At the r2SCAN+U level, BaCrUO6 (space group C2) shows an electron effective mass along b of 2.4 m_0 and a me* (4° from a*) of 8.2 m_0.
According to DFT (r2SCAN), orthorhombic La1 O3 Rh1 (space group Imma, No. 74) has an electron effective mass along [001] of 1.1 m_0, an effective electron mass in the a direction of 1.6 m_0 and an electron effective mass along b of 2.3 m_0.
According to r2SCAN+rVV10, orthorhombic Ag1 Ce1 S4 Tb1 (space group Imma, No. 74) has an electron effective mass along b of 31 m_0.
At the r2SCAN+rVV10 level, C18H10FeN4 (space group P-1) shows an electron m* at 20° relative to the c axis of 17 m_0 and a conduction-band effective mass at 12° from [1−10] of 26 m_0.
According to r2SCAN+U+rVV10, monoclinic Au1 F6 Ti1 (space group C2/m, No. 12) has an electron effective mass along b of 9.6 m_0 and an electron effective mass along [001] of 15 m_0.
According to DFT (r2SCAN), monoclinic Cl3 H1 Sr1 (space group P21/c, No. 14) has a conduction-band effective mass at 4° from [10−1] of 0.40 m_0, an electron effective mass along b of 0.45 m_0 and a conduction-band effective mass at 22° from [101] of 0.48 m_0.
At the r2SCAN+U level, orthorhombic Mn3 O10 Sr4 (space group Cmce, No. 64) shows an electron effective mass along [001] of 9.0 m_0 and an effective electron mass in the a direction of 9.7 m_0.
According to r2SCAN+U, monoclinic Li4 Mg1 Ni3 O8 (space group P2/c, No. 13) has an electron effective mass along b of 1.6 m_0, an electron m* at 5° relative to the c axis of 1.9 m_0 and a me* (5° from a*) of 2.5 m_0.
According to DFT (r2SCAN), orthorhombic Ca4 H2 O11 Si3 (space group Ama2, No. 40) has an effective electron mass in the a direction of 0.50 m_0, an electron effective mass along [001] of 0.51 m_0 and an electron effective mass along b of 0.54 m_0.
According to r2SCAN+U, monoclinic Ag1 Cr1 O7 P2 (space group P21/c, No. 14) has a conduction-band effective mass at 6° from the a axis of 2.3 m_0, a conduction-band effective mass at 6° from the normal to the (001) plane of 7.7 m_0 and an electron effective mass along b of 9.4 m_0.
According to r2SCAN+rVV10, monoclinic Ag3 Cl6 Na2 Tl1 (space group C2/m, No. 12) has an electron effective mass along b of 0.63 m_0, a me* (6° from a*) of 0.96 m_0 and an electron m* at 6° relative to the c axis of 2.6 m_0.
According to r2SCAN+rVV10, triclinic C14H18BrClN2 (space group P-1, No. 2) has a conduction-band effective mass at 5° from [110] of 7.7 m_0 and a conduction-band effective mass at 6° from [1−10] of 17 m_0.
At the r2SCAN+rVV10 level, C18H8Ag3N3O3 (space group C2/c) shows a me* (16° from a*) of 1.6 m_0, an electron effective mass along b of 5.9 m_0 and an electron m* at 16° relative to the c axis of 6.2 m_0.
At the DFT (r2SCAN) level, monoclinic As2 Ca1 O8 Rb3 (space group C2/m, No. 12) shows a conduction-band effective mass at 3° from [101] of 1.9 m_0, an electron effective mass along b of 16 m_0 and a conduction-band effective mass at 20° from [10−1] of 18 m_0.
According to r2SCAN+rVV10, monoclinic Ag1 Cd1 Cl4 Cs1 (space group P21/m, No. 11) has an electron effective mass along b of 0.45 m_0, a conduction-band effective mass at 17° from [101] of 0.47 m_0 and a conduction-band effective mass at 5° from [10−1] of 0.50 m_0.
At the DFT (r2SCAN) level, orthorhombic C3 Hg1 N3 O3 Rb1 (space group Pnma, No. 62) shows an electron effective mass along b of 2.5 m_0, an electron effective mass along [001] of 3.9 m_0 and an effective electron mass in the a direction of 7.6 m_0.